Formula  Symmetry  System  Method  Remark  Result
zinc-blende GaAs  F-43m  C on As's site next to S on As's site, charge 0, Cs symmetry, local vibrational mode: the 3rd highest of 3, mainly a stretch of Ga-C  r2SCAN  -  harmonic vibrational frequency shift on substituting ¹³C for the defect's ¹²C -19.8 cm^-1
carbon (C)  Fd-3m, cubic  defect pair of hydrogen in an interstitial position and a substitutional sulfur dopant (H_i–S_C), charge 0, Cs symmetry, local vibrational mode: the highest of 3, mainly a stretch of S-H  r2SCAN  -  deuterium isotopic shift Δν in the harmonic approximation (D substituted for the defect H) -893.4 cm^-1; harmonic isotopic frequency ratio ω_H/ωD (D substituted for the H atom of the defect) 1.398; harmonic isotope shift for ³²S → ³⁴S at an S atom 1.28 Å from the defect's H -1.9 cm^-1
gallium mononitride (GaN)  -  defect pair of a nitrogen self-interstitial and gallium-site scandium (N_i–Sc_Ga), charge 0, C1 but nearly Cs symmetry, local vibrational mode: the 3rd highest of 3, in a phonon gap  r2SCAN  its lab check passed, but had no case like this  Δω_harm (¹⁴N → ¹⁵N at the defect N) -2.3 cm^-1
o-hafnium(IV) oxide  Pca2_1, orthorhombic  defect pair of hydrogen in an interstitial position and hafnium-site titanium (H_i–Ti_Hf), charge 0, C1 symmetry, local vibrational mode: the highest of 3, mainly a stretch of O-H  r2SCAN  -  deuterium isotopic shift Δν in the harmonic approximation (D substituted for the defect H) -988.6 cm^-1; harmonic isotopic frequency ratio ω_H/ωD (D substituted for the H atom of the defect) 1.375; ¹⁶O → ¹⁸O isotope shift of the harmonic frequency for an O atom 0.97 Å from the defect H atom -11.3 cm^-1
alpha-beryllium monoxide  -  defect pair of hydrogen in an interstitial position and hydrogen in an interstitial position (H_i–H_i), charge 0, C3v symmetry, local vibrational mode: the highest of 3, mainly a stretch of H-H  r2SCAN  -  deuterium isotope shift of the vibrational frequency in the harmonic approximation (both defect H atoms replaced by D) -1418.1 cm^-1; ν(H)/ν(D) (harmonic, H → D at both defect H atoms) 1.413
BN  F-43m  vacancy of N next to interstitial H, charge +1, nearly C3v symmetry, local vibrational mode: the only one, mainly a stretch of B-H  r2SCAN  -  deuterium isotopic shift Δν in the harmonic approximation (D substituted for the defect H) -583.4 cm^-1; harmonic isotopic frequency ratio ω_H/ωD (D substituted for the H atom of the defect) 1.362; harmonic isotope shift for ¹¹B → ¹⁰B at a B atom 1.22 Å from the defect's H 6.9 cm^-1
CuAu-I ordered InGaAs2  P-4m2  interstitial H next to interstitial H, In and Ga in alternate (001) planes (the real alloy is mostly random), charge 0, Cs symmetry, local vibrational mode: the 2nd highest of 4, mainly a rattling of the whole H2 molecule  r2SCAN  less sure, as it changed much with one k-point  deuterium isotope shift of the vibrational frequency in the harmonic approximation (both defect H atoms replaced by D) -178.4 cm^-1; ν(H)/ν(D) (harmonic, H → D at both defect H atoms) 1.402
4H-carborundum  P6_3mc, hexagonal  defect pair of oxygen in an interstitial position and a carbon self-interstitial (O_i–C_i), 4H polytype, charge -2, C1 symmetry, local vibrational mode: the 4th highest of 4 found about its light atoms, in a phonon gap  r2SCAN  its lab check passed, but had no case like this  harmonic vibrational frequency shift on substituting ¹³C for the defect's ¹²C -2.1 cm^-1; harmonic ¹⁶O → ¹⁸O isotope shift for the defect O atom -1.3 cm^-1
cubic Y2O3  Ia-3  Si on Y's site next to interstitial O, charge -1, C1 symmetry, local vibrational mode: the 2nd highest of 5 found about its light atoms  r2SCAN  its lab check passed, but had no case like this  Δω_harm (²⁸Si→³⁰Si at defect Si) -12.6 cm^-1
indium monophosphide (InP)  -  defect pair of a phosphorus antisite on the indium site and indium-site magnesium (P_In–Mg_In), charge -1, C1 symmetry, local vibrational mode: the 12th highest of 14 found about its light atoms, in a phonon gap  r2SCAN  its lab check passed, but had no case like this; further local modes may be missing  change in harmonic vibrational wavenumber when magnesium-26 replaces magnesium-24 in the defect center -2.2 cm^-1
aluminium arsenide (AlAs)  -  defect pair of hydrogen in an interstitial position and aluminum-site beryllium (H_i–Be_Al), charge 0, C3v symmetry, local vibrational mode: the 4th highest of 5, 2-fold degenerate, in a phonon gap  r2SCAN  its lab check passed, but had no case like this  deuterium isotopic shift Δν in the harmonic approximation (D substituted for the defect H) -59.6 cm^-1; harmonic isotopic frequency ratio ω_H/ωD (D substituted for the H atom of the defect) 1.229
magnesium monoxide (MgO)  -  defect pair of hydrogen in an interstitial position and oxygen-site fluorine (H_i–F_O), charge 0, C3v symmetry, local vibrational mode: the 2nd highest of 2  r2SCAN  -  deuterium isotopic shift Δν in the harmonic approximation (D substituted for the defect H) -380.3 cm^-1; harmonic isotopic frequency ratio ω_H/ωD (D substituted for the H atom of the defect) 1.378
2H-moly disulfide  P6_3/mmc, hexagonal  defect pair of a sulfur vacancy and sulfur-site carbon (V_S–C_S), 2H polytype, at the measured lattice, charge 0, C3v symmetry, local vibrational mode: the 2nd highest of 2  r2SCAN  -  harmonic vibrational frequency shift on substituting ¹³C for the defect's ¹²C -14.6 cm^-1
bixbyite In2O3  Ia-3  Al on In's site next to Si on In's site, charge +1, C1 symmetry, local vibrational mode: the 2nd highest of 8 found about its light atoms, mainly a stretch of O-Si  r2SCAN  its lab check passed, but had no case like this; the structure may be metastable in r2SCAN; the defect has a further local mode, which wasn't calculated  Δω_harm (²⁸Si→³⁰Si at defect Si) -5.3 cm^-1
zinc-blende ZnS  F-43m, cubic  defect pair of hydrogen in an interstitial position and a sulfur vacancy (H_i–V_S), charge -1, C2v symmetry, local vibrational mode: the 2nd highest of 3, a bend or wag of H across its bonds to Zn and Zn  r2SCAN  the cell may be too small  deuterium isotopic shift Δν in the harmonic approximation (D substituted for the defect H) -188.6 cm^-1; harmonic isotopic frequency ratio ω_H/ωD (D substituted for the H atom of the defect) 1.395
hafnium zirconate (HfZrO4)  Pc, monoclinic  defect pair of an oxygen self-interstitial and an oxygen self-interstitial (O_i–O_i), polar orthorhombic phase, Hf and Zr in alternate (001) planes, charge +2, at a 3-fold site of O, C1 symmetry, local vibrational mode: the 3rd highest of 3, mainly a stretch of O-O  r2SCAN  its lab check passed, but had no case like this; the structure may be metastable in r2SCAN  harmonic ν̃(¹⁸O) − ν̃(¹⁶O) with a nearby O and the O with the shortest nearest-neighbour distance of the defect's 3 both substituted -22.9 cm^-1; harmonic mode shift Δν upon ¹⁸O labeling of one ¹⁶O site 1.48 Å away from the defect O -22.5 cm^-1
beta-trisilicon tetranitride  -  defect pair of a silicon antisite on the nitrogen site and silicon-site magnesium (Si_N–Mg_Si), charge -1, C1 symmetry, local vibrational mode: the 3rd highest of 6, mostly of atoms other than the defect's Mg  r2SCAN  the structure may be metastable in r2SCAN; may lie within the host's longitudinal optical band  change in harmonic vibrational frequency upon ¹⁵N labeling of one ¹⁴N located 1.92 Å from the Mg of the defect -26.1 cm^-1
hexagonal lanthanum sesquioxide  P-3m1, trigonal  defect pair of lanthanum-site silicon and lanthanum-site aluminum (Si_La–Al_La), charge -1, C1 symmetry, local vibrational mode: the 7th highest of 7, mainly a stretch of O-Si  r2SCAN  its lab check passed, but had no case like this; the structure may be metastable in r2SCAN; may lie within the host's longitudinal optical band  Δω_harm (²⁸Si→³⁰Si at defect Si) -4.8 cm^-1; ¹⁶O → ¹⁸O isotope shift of the harmonic frequency for an O atom 1.78 Å from the defect Si atom -11.8 cm^-1
zinc monoxide (ZnO)  -  defect pair of zinc-site sodium and zinc-site aluminum (Na_Zn–Al_Zn), charge 0, C1 symmetry, local vibrational mode: the 2nd highest of 7, mainly a stretch of O-Al  r2SCAN  its lab check passed, but had no case like this  ¹⁶O → ¹⁸O isotope shift of the harmonic frequency for an O atom 1.79 Å from the defect Al atom -9.1 cm^-1
elemental silicon (Si)  -  defect pair of chromium in an interstitial position and a substitutional boron dopant (Cr_i–B_Si), charge +1, Cs but nearly C3v symmetry, local vibrational mode: the 2nd highest of 2  r2SCAN  a nearby empty level may soften the modes too much  Δω_harm (¹¹B→¹⁰B at defect B) 16.5 cm^-1
zinc telluride (ZnTe)  -  defect pair of hydrogen in an interstitial position and zinc-site aluminum (H_i–Al_Zn), charge 0, C3v symmetry, local vibrational mode: the 2nd highest of 3, a bend or wag of H across its bond to Al, 2-fold degenerate  r2SCAN  -  deuterium isotopic shift Δν in the harmonic approximation (D substituted for the defect H) -207.2 cm^-1; harmonic isotopic frequency ratio ω_H/ωD (D substituted for the H atom of the defect) 1.406
aluminium nitride (AlN)  -  aluminum-site carbon (C_Al), charge +2, Cs symmetry, local vibrational mode: the highest of 3  r2SCAN  -  harmonic vibrational frequency shift on substituting ¹³C for the defect's ¹²C -29.7 cm^-1
romarchite (tin(II) oxide)  -  hydrogen in an interstitial position (H_i), charge +1, C1 but nearly Cs symmetry, local vibrational mode: the highest of 3, mainly a stretch of O-H  r2SCAN  the structure may be metastable in r2SCAN  deuterium isotopic shift Δν in the harmonic approximation (D substituted for the defect H) -889.0 cm^-1; harmonic isotopic frequency ratio ω_H/ωD (D substituted for the H atom of the defect) 1.373; ¹⁶O → ¹⁸O isotope shift of the harmonic frequency for an O atom 0.99 Å from the defect H atom -11.0 cm^-1
zinc-blende SiGe  -  defect pair of a silicon vacancy and silicon-site carbon (V_Si–C_Si), an ordered alloy, charge -1, Cs symmetry, local vibrational mode: the 2nd highest of 3  r2SCAN  the ground state's spin is unsure; a nearby empty level may soften the modes too much; the cell may be too small  harmonic vibrational frequency shift on substituting ¹³C for the defect's ¹²C -18.9 cm^-1